Formula & Space group & System & Method & Remark & Surface energy [J/m2] \\
\hline
LaK3F6 & C2/m & (010)-oriented surface, 13.3 Å film & N12 & doubtful: it includes the strain energy of another functional's geometry & 0.2 \\
UIrAl & P-62m & (10-10) surface, 17.7 Å film & MACE-MPA-0 (machine-learned potential) & - & 1.7 \\